Calculated properties

Compound & Symmetry & System & Theory & Remark & Calculated band gap E$_{g}$ [eV] \\
\hline
Sn6PbSi3 & Cm & -3% uniaxial strain along [100] & PBEsol+D3(BJ) & - & 0.00 \\
CdHgSTe & P3m1 & -1.5% biaxial strain in the (0001) plane & PBE0 & doubtful: the run may have ended in a false, metastable or unconverged electronic or spin state & 0.68 \\